According to r2SCAN+rVV10, the (10-10) face of rhodium nickel telluride (RhNi2Te6) (No. 162) (5.8 Å thick layer) has a surface energy of 0.86 J/m².
At the r2SCAN+SOC level, a neutral Ca monovacancy in CaHg2 intermetallic (No. 191) (36-atom supercell, Hg-rich conditions) (remark: doubtful: it includes the strain energy of another functional's geometry) shows a defect formation energy of 0.66 eV.